Calculated properties

Ba2ZnS3 [Pnma], (001) surface, ending in Ba over S, from the bulk band edges by HSE06 hybrid DFT -> electron affinity (EA) 0.8 eV